1. Si4BC4P in #160: r2SCAN+rVV10 atomic volume 10.7 Å3/atom
2. ordered Cd0.5Zn0.5S in #122: HSE06+D3 atomic volume 21.7 Å3/atom